crystal; space group; system; functional; remark; result
TaNbCo6; P4/mmm; 2 + 2 superlattice; r²SCAN; -; atomic volume 12 A^3/atom
AuPdLi; Imma; 1 + 1 superlattice; r²SCAN; -; "mass density 9.606 g/cm3; average distance from each atom to its closest neighbor 2.782 Å; a 5.271 Å; b lattice parameter 5.422 Å; lattice parameter c 7.508 Å; average bond length from Pd to its 6 closest atoms 2.655 Å"
NiZrGe; Pnma; -; HSE06; -; calculated VBM–CBM gap 0.0 eV
RhRuHf2; P4/mmm; 3 + 3 superlattice; MS-PBEl; doubtful: it includes the strain energy of another functional's geometry; E_form -0.9 eV per atom